r2SCAN+rVV10 gives a ferroelectric o-phase (Pca21) Hf0.5Zr0.5O2 (001) layer between two grounded W (110) contacts (8 cation planes thick, ordered alloy, bcc W strained to fit the film, abrupt single-domain model, polarization counted from cubic fluorite, with Mg in place of all the outermost cations and 1 O removed for each outermost cation at its top interface, polarized toward the top interface, planes counted from the interface that the polarization points away from) (remark: not checked against measurements; the film became distorted at an interface) an out-of-plane polar cation-anion offset in cation plane 2 of 0.30 Å, an out-of-plane polar cation-anion offset in cation plane 3 of 0.32 Å, an out-of-plane polar cation-anion offset in cation plane 4 of 0.32 Å, an out-of-plane polar cation-anion offset in cation plane 5 of 0.32 Å, an out-of-plane polar cation-anion offset in cation plane 6 of 0.31 Å and an out-of-plane polar cation-anion offset in cation plane 7 of 0.30 Å.